First-principles data

beta-Ga by WC (remark: doubtful) => mean carrier speed at the Fermi energy 13.81 10⁵ m/s
cubic perovskite PbTiO3, under 7.5 GPa by CHGNet 0.3.0 (machine-learned potential) => lowest zone-centre optic mode frequency (negative when imaginary) -194.2 cm-1
NaIn (space group Fd-3m) by PBEsol => electronic density of states near the Fermi level (within about 0.2 eV) 0.237 states/eV per atom, mean carrier speed at the Fermi energy 7.611 10⁵ m/s
Ga2AlP2As (space group No. 156) by AM05 => calculated direct band gap 1.477 eV
GeBi2Te4, sheet, isotropic in-plane strain of +1% by r2SCAN => CBM depth below vacuum 4.3 eV
CdSnSiGeO7 (space group No. 1), +2.4% strain along the [010] axis, no transverse cell relaxation by PBEsol (remark: doubtful) => direction-averaged hole mass mh (harmonic mean) 2.695 m_e
Hf2Zr2C3N (space group No. 166), +1.6% biaxial (10-10) strain at constant perpendicular cell length by PBE => mean distance to the closest neighbouring atom 2.321 angstrom, minimum first-shell distance around Hf 2.326 angstrom, longest Hf bond length in the first coordination shell 2.383 angstrom
Nb2AsP (space group Imm2), +3% uniaxial strain along [010] by PET-OMAD-S (machine-learned potential) => strain energy per atom 7.548 meV per atom, tension-positive uniaxial stress 5.084 GPa